{"formula": "1T-PdSe2", "case": "+1% uniaxial strain along [0001]", "xc": "HSE06", "lowest q = 0 optical phonon frequency ν_opt (minus sign if imaginary) [cm-1]": 150.1}